First-principles data

Q: What does r²SCAN+rVV10 give for Ca10As4O3 [I4/mmm]?
A: The computed E_gap is 0.0 eV.

Task: estimate the HSE06 result for CsAg₅Te₄ [P2/c].
Answer: computed E_gap 0.0 eV